Computed values

crystal	symmetry	system	functional	remark	calculated energy band gap [eV]	measured
MnP-type PdGe	Pnma, No. 62	-	PBEsol	-	0.00	-
Ba<sub>2</sub>AgAuIn	Pmmm, No. 47	superlattice with a 1 + 1 repeat	r2SCAN	-	0.00	-
ZrSnPt2S2Se6	Pm	2 + 2 superlattice	r2SCAN+D3(BJ)	-	0.65	-
Cu2GeSTe2	Imm2	-	HSE06	-	0.00	-
MgCdTeSe	P4mm	4 + 4 superlattice	HSE06	-	0.00	-
MgZr<sub>2</sub>	R-3m, No. 166	-	HSE03	-	0.00	-
Au<sub>2</sub>Al	Pnma, No. 62	-	HSE06	-	0.00	Au2Al (phase not stated): band gap = 0 eV (metallic, no gap)
ordered Ba<sub>0.5</sub>Sr<sub>0.5</sub>CuSi<sub>2</sub>	Amm2, No. 38	superlattice with a 1 + 1 repeat	HSE06	-	0.00	-
MgTaAu<sub>2</sub>	P4/mmm, No. 123	-	HSE06	-	0.00	-
ordered Si<sub>0.5</sub>Ge<sub>0.5</sub>O<sub>2</sub>	P222<sub>1</sub>, No. 17	superlattice with a 4 + 4 repeat	GW (G0W0@r2SCAN)	-	7.75	-
TiRu<sub>2</sub>	Cmmm, No. 65	-	optB88-vdW	-	0.00	-
IrSiP	Pmn2<sub>1</sub>, No. 31	-	mBEEF	doubtful: the gap is so narrow that the bands may be crossed or inverted	0.08	-
Sr<sub>2</sub>Mg<sub>2</sub>BiSb	P4/nmm, No. 129	superlattice with a 2 + 2 repeat	HSE06	-	0.00	-
3R-NbS<sub>2</sub>	R3m, No. 160	-	HSE12	-	0.00	NbS2 (2H, P63/mmc): band gap = 0 eV (a metal, no gap)
Sc<sub>4</sub>CuAuZnAl	P3m1, No. 156	superlattice with a 3 + 3 repeat	HSE06	-	0.00	-
CuAl<sub>4</sub>	C2/m, No. 12	-	r2SCAN	-	0.00	-